{"formula": "La2Ir3CuP4", "sg": "P-4m2, no. 115", "case": "neutral Cu_La, supercell size: 30 atoms, reference: pure elements", "xc": "rev-vdW-DF2", "remark": "doubtful: it includes the strain energy of another functional's geometry", "energy of formation [eV]": 4.73}
{"formula": "SrNiCu2", "sg": "R-3m, no. 166", "case": "(11-20) surface, 4.1 Å slab", "xc": "PBEsol+DMFT", "largest paramagnetic-state d-shell local moment at long times [Bohr magnetons]": 0.284, "largest instantaneous d-electron local moment [Bohr magnetons]": 0.944, "quasiparticle mass renormalization": 1.607}
{"formula": "YScGa", "sg": "P4/nmm, no. 129", "case": "(100) surface, 6.4 Å slab", "xc": "PET-MAD-S 1.6 (machine-learned potential)", "surface energy per unit area [J/m^2]": 1.34}
{"formula": "Pt3Ni4", "sg": "Immm, no. 71", "case": "(010) surface, 5.4 Å slab", "xc": "MEAM (force field)", "surface energy per unit area [J/m^2]": 2.01}
{"formula": "YbCu4Al8", "sg": "Immm", "case": "neutral Al vacancy (14-fold site), 26-atom cell", "xc": "HSEsol", "density of electronic states g(E) within roughly 0.4 eV on either side of the Fermi level [states/eV per atom]": 0.220}
{"formula": "strontium hafnium oxide (SrHfO3)", "sg": "Cmcm, no. 63", "case": "Cd_Sr (8-fold site), sublattice concentration 1/8", "xc": "MACE-MPA-0+D3(BJ) (machine-learned potential)", "remark": "doubtful: the cell's symmetry or starting geometry may have kept it from a lower structure", "substitution energy E_sub [eV]": 5.11}
{"formula": "TiPtAuCu", "sg": "I-4m2, no. 119", "xc": "PBEsol", "elastic stiffness c33 [GPa]": 287.0, "elastic stiffness c44 [GPa]": 91.42, "Poisson's ratio from the Hill-averaged bulk and shear moduli": 0.346, "longitudinal wave velocity of the polycrystalline aggregate [km/s]": 4.543, "shear sound speed (polycrystalline) [km/s]": 2.206, "Debye temperature from elastic constants [K]": 302.7}
{"formula": "Mn2IrRhCo2Al2", "sg": "P-4m2, no. 115", "xc": "PBEsol", "density of electronic states g(E) within roughly 0.4 eV on either side of the Fermi level [states/eV per atom]": 0.603, "spin polarization near the Fermi level [%]": 76.87, "maximum local spin moment [Bohr magnetons]": 2.941}
{"formula": "Y5Te", "case": "(110) thin film, thickness ≈ 13 Å, Lu substituted for the outermost Y", "xc": "v2-sregTM", "density of electronic states g(E) within roughly 0.2 eV on either side of the Fermi level [states/eV per atom]": 1.395}
{"formula": "MgTe", "sg": "P42/mnm", "case": "neutral Cu interstitial, 32-atom cell, Mg-rich", "xc": "PBEsol", "energy of formation [eV]": 2.16}
{"formula": "Ga5PAs2Sb2", "sg": "Cm, no. 8", "xc": "LDA", "computed bandgap [eV]": 0.00}
{"formula": "RaBiO2I", "sg": "Cmcm, no. 63", "case": "(100) surface, 12.3 Å slab", "xc": "PBEsol", "⟨d_NN⟩ [Å]": 2.510, "slab thickness between the outermost nuclei [Å]": 12.24, "minimum nearest-neighbour distance [Å]": 2.085}
{"formula": "CrPt6Au", "sg": "P4/mmm, no. 123", "case": "neutral V_Cr, supercell of 32 atoms", "xc": "PBEsol+DMFT", "largest paramagnetic-state d-shell local moment at long times [Bohr magnetons]": 3.474, "largest instantaneous d-electron local moment [Bohr magnetons]": 3.720}
{"formula": "Rb4STe", "sg": "R-3m, no. 166", "xc": "HSE06", "computed bandgap [eV]": 2.56}
{"formula": "LaYInGa", "case": "(110) thin film, thickness ≈ 8 Å, Sn substituted for the outermost In", "xc": "r2SCAN", "workfunction [eV]": 3.79}
{"formula": "Cu2HgSiSe2Te2", "sg": "Fmm2", "case": "neutral Hg-on-Si antisite, 32-atom cell, from the pure elements", "xc": "r2SCAN", "energy of formation [eV]": 0.94}
{"formula": "HfNi6Si4", "sg": "P-6m2, no. 187", "case": "neutral Ni_Si (9-fold site), supercell of 33 atoms", "xc": "r2SCAN", "remark": "doubtful: the average over energy may be far from the value at the Fermi level itself, and can even change the other way", "density of electronic states g(E) within roughly 0.4 eV on either side of the Fermi level [states/eV per atom]": 0.531}
{"formula": "La4RhIn", "sg": "C2/c, no. 15", "case": "(001) surface, 11.2 Å slab", "xc": "r2SCAN", "⟨d_NN⟩ [Å]": 2.909, "slab thickness between the outermost nuclei [Å]": 10.51, "minimum nearest-neighbour distance [Å]": 2.667}
{"formula": "Y2RhPt5", "sg": "Pbam, no. 55", "case": "neutral V_Rh, supercell size: 32 atoms, reference: pure elements", "xc": "HSE06", "remark": "doubtful: it includes the strain energy of another functional's geometry", "energy of formation [eV]": 0.98}
{"formula": "Fe5AgGe2", "sg": "Pn-3m, no. 224", "case": "two widely spaced dopants", "xc": "r2SCAN", "shortest Ag···Ag pair distance d_min [Å]": 5.134}
{"formula": "TaTiSi2", "sg": "R-3m, no. 166", "case": "(11-20) surface, 7.1 Å slab", "xc": "PET-OMat-S (machine-learned potential)", "surface energy per unit area [J/m^2]": 1.76}
{"formula": "MgCd3Zn2Te5Se", "sg": "Cm", "xc": "PBEsol", "conduction-band effective mass [m₀]": 0.09}
{"formula": "Ti4W4C5", "sg": "R3m, no. 160", "case": "substitutional vanadium impurity at the Ti site (3-fold site), sublattice concentration 1/8", "xc": "r2SCAN", "density of electronic states g(E) within roughly 0.4 eV on either side of the Fermi level [states/eV per atom]": 0.455}
{"formula": "Cu2GeSTeSe", "sg": "P1, no. 1", "xc": "PET-OMat-S (machine-learned potential)", "mixing energy relative to Cu2GeSSe2 and Cu2GeSTe2 in the Imm2 structure [meV atom⁻¹]": 7.857}